DFT results

1. PbAg2P2O7 (-111) surface in P-1, no. 2: r2SCAN γ_surf 0.36 J/m2
2. BeLi2I4 (001) surface in I-4, no. 82: r2SCAN+rVV10 γ_surf 0.27 J/m2
3. FeSrSbO5 (011) surface in C2/c, no. 15: r2SCAN+U (remark: perhaps lowered by a distortion) γ_surf 1.28 J/m2
4. Nb4GaC2 in Cmcm, (001) surface: r2SCAN γ_surf 2.37 J/m2